Computed values

Task: estimate the r2SCAN+SOC result for orthorhombic LuZnAl (Imma).
Answer: calculated electronic band gap 0.00 eV

Task: estimate the MS0 result for ZrZnIn (P63/mmc).
Answer: mean density of states in a window of roughly ±0.2 eV centred on EF 0.819 states/eV per atom

Q: What does DFT-PBEsol give for W3IrPt2 (P4/mmm)?
A: The VRH shear modulus G is 174.4 GPa, the E_Hill is 446.0 GPa, the C11 is 677.2 GPa, the C12 is 84.92 GPa, the C13 is 242.3 GPa and the C33 is 529.8 GPa.

Task: estimate the DSH result for cubic Ba2AlNbO6 (Fm-3m) (-1.2% [111] uniaxial strain).
Answer: calculated electronic band gap 5.54 eV

Q: What does PET-MAD-S 1.6 (machine-learned potential) give for tetragonal W2Mo2Si7Ge (I4mm)?
A: The E_f is -0.33 eV atom⁻¹.

Q: What does DFT-PBEsol give for rhombohedral Ba2SrLu4O9 (R3)?
A: The bulk modulus B is 123 GPa.

Task: estimate the DFT-HSE06 result for L12-ordered CoPt3 (+3.6% [110]/[001] shear strain).
Answer: lowest q = 0 optical phonon frequency ν_opt (minus sign if imaginary) 109.6 cm^-1

Task: estimate the DFT-PBEsol result for BAl2As3 (P3m1).
Answer: calculated electronic band gap 0.39 eV

Task: estimate the MACE-MPA-0 (machine-learned potential) result for rhombohedral Cs2B2ZrO6 (R-3m).
Answer: C44 8.64 GPa, Poisson's ratio (Hill) 0.232, longitudinal sound speed in the polycrystalline material 4.059 km s⁻¹, polycrystalline transverse sound velocity 2.399 km s⁻¹ and θD from the mean sound velocity 303.0 K

Task: estimate the PET-MAD-S 1.6 (machine-learned potential) result for Al5Ga (Cmmm).
Answer: cell volume per atom 16.0 Å^3/atom

Q: What does rVV10 give for monoclinic H2HgF4 (C2/m)?
A: The lowest q = 0 optical phonon frequency ν_opt (minus sign if imaginary) is 78.51 cm^-1.

Q: What does DFT-HSE06 give for orthorhombic SnO2 (Pnma)?
A: The lowest q = 0 optical phonon frequency ν_opt (minus sign if imaginary) is 90.17 cm^-1.

Q: What does DFT-PBEsol give for cubic CrCo3 (Pm-3m)?
A: The lowest q = 0 optical phonon frequency ν_opt (minus sign if imaginary) is 185.1 cm^-1.

Q: What does HSEsol give for tetragonal Sr2NbO4 (I4/mmm) (+1% [110] uniaxial strain)?
A: The lowest q = 0 optical phonon frequency ν_opt (minus sign if imaginary) is 87.19 cm^-1.

Task: estimate the PET-MAD-S 1.6 (machine-learned potential) result for orthorhombic Ca3GeF2 (Cmcm) (same cell size and shape as Ca3SnF2).
Answer: lowest q = 0 optical phonon frequency ν_opt (minus sign if imaginary) 79.75 cm^-1

Task: estimate the DFT-PBEsol result for hexagonal BaZnGe (P63/mmc).
Answer: ρλ product along [001] 103.9 10⁻¹⁶ Ω m²